DFT results

ZnPt2Mn [No. 139]; r2SCAN; states at the Fermi level per eV per atom of its element (Mn 3d) 0.14; states at the Fermi level per eV per atom of its element (Pt 5d) 0.12; states at the Fermi level per eV per atom of its element (Zn 3d) 0.007
PtTi3N [No. 140]; r2SCAN; calculated band gap 0.00 eV